{"formula": "amorphous Si3N4 with 4.3 NH2 and 4.3 NH per nm², carrying the product of N-H* + Ru(C6H6)(chd) → N-Ru(C6H6)(chd·H)*", "case": "reaction Ru(C6H6)(chd·H)* + H2 → RuH(C6H6)* + chd·H2, 1.16 nm² cell", "xc": "rev-vdW-DF2//r2SCAN+rVV10", "remark": "not checked against measurements; its edge-sharing tetrahedra may be unusually reactive; one patch of a glass that a learned potential made; other bonds change too; the precursor's own reaction is doubtful; the slab has a lower form", "reaction energy (from the separated reactants to the adsorbed products) [eV]": -0.35, "reaction energy (from the separated reactants to the separated products) [eV]": 1.83, "desorption energy of the gaseous product [eV]": 2.18}
{"formula": "the transition state of the gas-phase protolysis BF3 + HCl → BClF2 + HF", "case": "singlet path", "xc": "ωB97X-D3(BJ)", "H-F distance (forming bond) [Å]": 1.15, "H-F Mayer bond order (forming bond)": 0.44}
{"formula": "SiO2/Si0.75Ge0.25(001) system with the in-plane lattice parameter fixed to that of Si", "case": "Si atom (bonded to 4 O at 1.61 to 1.64 Å; 3.3 Å from the defect's centre; 3.0 Å into the amorphous SiO2 from the interface) at interstitial H (charge +1; 4.5 Å into the amorphous SiO2 from the interface) in a stack", "xc": "PBEsol ΔSCF on HSE06 geometries", "remark": "atoms' shifts narrowly missed their lab check; one small model of the interface; the alloy is an ordered stand-in; the frozen core made Si's shifts 12% too large in test molecules; includes this model's interface dipole", "core-level Si 2p binding-energy shift (relative to the mean line inside the Si0.75Ge0.25 without the defect) [eV]": 4.61, "initial-state part of the Si 2p shift (relative to the mean line inside the Si0.75Ge0.25 without the defect) [eV]": 2.38, "final-state (screening) part of the Si 2p shift (relative to the mean line inside the Si0.75Ge0.25 without the defect) [eV]": 2.23}
{"formula": "methylated a-SiO2 representing SiOCH, with surface densities of 2.8 nm⁻² for Si-CH3 and 1.4 nm⁻² for OH", "case": "Si3H8 adsorbed, 1.45 nm² cell", "xc": "optB88-vdW//r2SCAN+rVV10", "remark": "not checked against measurements; one patch of a glass that a learned potential made; the slab may have a lower form", "molecular adsorption energy (negative if bound) [eV]": -0.71}
{"formula": "splitting of surface-bound C2H2 into 2 surface-bound CH fragments on iridium(111) with a pre-existing silicon coverage of 16.5 atoms per nm²", "case": "1.03 nm² cell", "xc": "optB88-vdW//rev-vdW-DF2", "remark": "the same calculation in rev-vdW-DF2 missed its lab check on clean surfaces' barriers; the surface itself rearranges; the layer has a lower arrangement that the search missed; the layer is metastable", "activation barrier from the adsorbed reactant [eV]": 1.88}
{"formula": "lone niobium adatom on suspended monolayer graphene with a subnanometre one-ring pore (six C atoms removed) whose 6 edge atoms are each capped by one hydrogen atom", "xc": "r2SCAN+rVV10", "remark": "this method missed its lab check; a lower state that displaces an atom of the sheet isn't counted", "binding energy (at its deepest site, against the free atom, positive if bound) [eV]": 2.02, "energy relative to bulk Nb (at its deepest site) [eV]": 4.75, "energy relative to an adatom on the pristine sheet (at its deepest site) [eV]": -0.77}
{"formula": "monoclinic zirconia", "sg": "P2_1/c", "case": "(Ge_Zr + Vac_Zr) complex, in the lowest form on its migration path", "xc": "HSE06", "remark": "a rival form or path lies close; not checked against measurements", "lowest principal value of the elastic dipole (positive if it expands the crystal) (charge -4, Fermi level at the valence band top) [eV]": 1.2, "middle principal value of the elastic dipole (positive if it expands the crystal) (charge -4, Fermi level at the valence band top) [eV]": 12.4, "highest principal value of the elastic dipole (positive if it expands the crystal) (charge -4, Fermi level at the valence band top) [eV]": 22.6}
{"formula": "hydrogen-terminated germanium (111) with one Ge-H bond per top-layer atom", "case": "etch step (*Ge)3GeH + HF(g) + H2O(g) → (*Ge)3GeF + H2(g) + H2O(g) (HF replacing H, with H2O as the proton's relay), 1.25 nm² cell", "xc": "r2SCAN+rVV10", "Ge-F distance at the transition state (a bond that the reaction forms) [Å]": 2.04, "O-H distance at the transition state (a bond that the reaction forms) [Å]": 1.03, "H-H distance at the transition state (a bond that the reaction forms) [Å]": 0.98, "F-H distance at the transition state (a bond that the reaction breaks) [Å]": 1.45, "O-H distance at the transition state (a bond that the reaction breaks) [Å]": 1.26, "Ge-H distance at the transition state (a bond that the reaction breaks) [Å]": 1.78}